{"formula": "adsorbed H₂O on the Al/Cu-terminated (001) facet of the η2 phase of CuAl (lattice parameters a > c > b)", "xc": "optB88-vdW//rev-vdW-DF2", "remark": "the same calculation in rev-vdW-DF2 missed its lab check on binding energies", "ΔG_ads (harmonic approximation, 200 °C, 10 Pa) [eV]": 0.36, "ΔG_ads (harmonic approximation, 300 °C, 10 Pa) [eV]": 0.58, "ΔG_ads (harmonic approximation, 400 °C, 10 Pa) [eV]": 0.80}